DFT results

Bi3ScS6 (space group R-3)
functional: HSE06 with spin-orbit coupling
offset of the lowest direct bandgap above the fundamental bandgap (HSE06 hybrid functional with spin–orbit interaction): 0.02 eV
HSE06 band gap reduction due to spin-orbit coupling: 0.56 eV

BiInTe (space group Pnma)
functional: HSE06 with spin-orbit coupling
offset of the lowest direct bandgap above the fundamental bandgap (HSE06 hybrid functional with spin–orbit interaction): 0.02 eV
HSE06 band gap reduction due to spin-orbit coupling: 0.56 eV

Bi3GaS6 (space group Cmc21)
functional: HSE06 with spin-orbit coupling
offset of the lowest direct bandgap above the fundamental bandgap (HSE06 hybrid functional with spin–orbit interaction): 0.12 eV
HSE06 band gap reduction due to spin-orbit coupling: 0.60 eV

Cd2OS (space group I-42d)
functional: HSE06 with spin-orbit coupling
offset of the lowest direct bandgap above the fundamental bandgap (HSE06 hybrid functional with spin–orbit interaction): 0.00 eV
HSE06 band gap reduction due to spin-orbit coupling: 0.00 eV